Computed values

According to r2SCAN, MgGa2Ge2O8 in Cmce has a ρ_calc of 5.36 g/cm3, an energy above the convex hull of competing phases of 36 meV/atom and a cohesive energy of 5.00 eV per atom.